DFT results

Calculations on bis(ethylcyclopentadienyl)ruthenium adsorbed on a full inhibitor layer of butyltrihydroxysilane (bound by Si(nBu)(OH)3 → SiC4H11O3* + H*; 2.8 per nm²), less one molecule per cell, on methylated amorphous SiO2 (a model of SiOCH), with 2.8 Si-CH3 and 1.4 OH per nm² (1.45 nm² cell) with transition-state theory on ωB97M-V//r2SCAN+rVV10 (remark: not checked against measurements; one patch of a glass that a learned potential made; the slab may have a lower form; with estimated vibrations) yield an Arrhenius desorption activation energy of the intact molecule at 250 °C of 0.92 eV, a 150 °C rate constant for desorption as the intact molecule, as log10(k/s⁻¹) of 7.3, a 250 °C rate constant for desorption as the intact molecule, as log10(k/s⁻¹) of 9.4 and a 350 °C rate constant for desorption as the intact molecule, as log10(k/s⁻¹) of 10.8.

With transition-state theory on rev-vdW-DF2//r2SCAN+rVV10, we obtain for HfCl4 adsorbed on a full inhibitor layer of tris(dimethylamino)(methyl)silane (bound by SiMe(NMe2)3 → SiC5H15N2* + C2H6N*; 1.3 per nm²), less one molecule per cell, on clean W(110) surface (in-plane cell area 1.48 nm²) (remark: not checked against measurements; with estimated vibrations) an Arrhenius desorption activation energy of the intact molecule at 250 °C of 2.80 eV, a 150 °C rate constant for desorption as the intact molecule, as log10(k/s⁻¹) of -15.1, a 250 °C rate constant for desorption as the intact molecule, as log10(k/s⁻¹) of -8.7 and a 350 °C rate constant for desorption as the intact molecule, as log10(k/s⁻¹) of -4.4.

With transition-state theory on r2SCAN+rVV10, we obtain for butylphosphonic acid adsorbed on clean (100) surface of TiN (in-plane cell area 1.16 nm²) (remark: not checked against measurements; the adsorbed molecule has all but reacted) an Arrhenius desorption activation energy of the intact molecule at 250 °C of 1.69 eV, a base-10 logarithm of the Arrhenius A factor for non-dissociative desorption in s⁻¹ at 250 °C of 20.9, a 150 °C rate constant for desorption as the intact molecule, as log10(k/s⁻¹) of 0.8, a 250 °C rate constant for desorption as the intact molecule, as log10(k/s⁻¹) of 4.7, a 350 °C rate constant for desorption as the intact molecule, as log10(k/s⁻¹) of 7.3 and a 450 °C rate constant for desorption as the intact molecule, as log10(k/s⁻¹) of 9.1.

With transition-state theory on r2SCAN+rVV10, we obtain for HfCl4 adsorbed on a full inhibitor layer of butyltrihydroxysilane (bound by Si(nBu)(OH)3 + NH2* → SiC4H11O3* + NH3; 3.4 per nm²), less one molecule per cell, on amorphous Si3N4 with 4.3 NH2 and 4.3 NH per 100 Å² of surface (in-plane cell area 1.16 nm²) (remark: not checked against measurements; one patch of a glass that a learned potential made; the reference layer relaxed to a lower form; the slab has a lower form; with estimated vibrations) an Arrhenius desorption activation energy of the intact molecule at 250 °C of 1.75 eV, a base-10 logarithm of the Arrhenius A factor for non-dissociative desorption in s⁻¹ at 250 °C of 18.8, a 150 °C rate constant for desorption as the intact molecule, as log10(k/s⁻¹) of -2.0, a 250 °C rate constant for desorption as the intact molecule, as log10(k/s⁻¹) of 2.0 and a 350 °C rate constant for desorption as the intact molecule, as log10(k/s⁻¹) of 4.7.